DFT results

r2SCAN predicts that a Ga atom (bonded to 5 O at 1.84 to 2.11 Å) in amorphous InGaZnO₄ quenched at 270 K/ps (quenched structure 4, no defects) (remark: such values missed their lab check; a learned potential made the glass) has a ⁷¹Ga NMR quadrupolar coupling parameter C_Q of -19.1 MHz and a η (EFG) of 0.88.
LAK on r2SCAN geometries gives a Ga atom (bonded to 4 O; 3.35 Å from the defect) at an O vacancy holding one H (charge -1; as H on metal; the missing O was bonded to 3 In and 1 Ga; nearest metals Ga at 1.6 Å, In at 2.2 Å, In at 2.4 Å, In at 2.5 Å and Ga at 3.4 Å) in amorphous multicomponent oxide with In, Ga and Zn cations in a mole ratio of 2:1:2 (remark: such values missed their lab check; a learned potential made the glass; it may ionize in a larger cell; metals trap two of the electrons, and in HSE06 such forms are almost never as stable as charge +1; includes a lasting rearrangement of the glass) a ⁷¹Ga NMR quadrupolar coupling parameter C_Q of 21.3 MHz.
LAK on r2SCAN geometries gives a Ga atom (bonded to 4 O; 3.07 Å from the defect) at an O vacancy (charge 0; the missing O was bonded to 3 Ga; nearest metals Ga at 1.7 Å, Ga at 1.9 Å, Ga at 3.1 Å, Ga at 3.2 Å and Ga at 3.7 Å) in amorphous Ga₂O₃ (a-Ga₂O₃) (remark: such values missed their lab check; a learned potential made the glass; includes a lasting rearrangement of the glass) a ⁷¹Ga NMR quadrupolar coupling parameter C_Q of -21.9 MHz.
r2SCAN predicts that a Ga atom (bonded to 4 O; 3.81 Å from the defect) at interstitial H (charge +1; as a hydroxyl; nearest metals Ga at 2.4 Å, In at 2.7 Å, In at 2.7 Å, Ga at 3.0 Å and Zn at 3.3 Å) in amorphous multicomponent oxide with In, Ga and Zn cations in a mole ratio of 1:3:2 (remark: such values missed their lab check; a learned potential made the glass) has a ⁷¹Ga NMR quadrupolar coupling parameter C_Q of 11.6 MHz and a η (EFG) of 0.23.
r2SCAN gives a Ga atom (bonded to 4 O; 3.71 Å from the defect) at interstitial H (charge -1; as H on metal; nearest metals In at 1.9 Å, In at 2.0 Å, Ga at 2.8 Å, Ga at 3.0 Å and In at 3.3 Å) in amorphous multicomponent oxide with In, Ga and Zn cations in a mole ratio of 2:2:1 (remark: such values missed their lab check; a learned potential made the glass; usually not the lowest form at this charge) a ⁷¹Ga NMR quadrupolar coupling parameter C_Q of 20.1 MHz and a η (EFG) of 0.32.
r2SCAN with semicore states gives a Ga atom (bonded to 5 O at 1.84 to 2.25 Å) in amorphous In-Ga-O with In:Ga = 1:5 (quenched structure 2, no defects) (remark: such values missed their lab check; a learned potential made the glass) a ⁷¹Ga NMR quadrupolar coupling parameter C_Q of -21.1 MHz.
r2SCAN gives a Ga atom (bonded to 4 O; 2.35 Å from the defect) at interstitial H (charge +1; as a hydroxyl; nearest metals Zn at 2.2 Å, Ga at 2.4 Å, Zn at 2.4 Å, In at 2.6 Å and In at 2.8 Å) in amorphous multicomponent oxide with In, Ga and Zn cations in a mole ratio of 2:1:1 (remark: such values missed their lab check; a learned potential made the glass) a ⁷¹Ga NMR quadrupolar coupling parameter C_Q of 16.7 MHz and a η (EFG) of 0.47.
r2SCAN with semicore states predicts that a Ga atom (bonded to 5 O at 1.84 to 2.10 Å) in amorphous In-Ga oxide (In:Ga = 1:2) (defect-free, quenched sample 1) (remark: such values missed their lab check; a learned potential made the glass) has a ⁷¹Ga NMR quadrupolar coupling parameter C_Q of -15.2 MHz.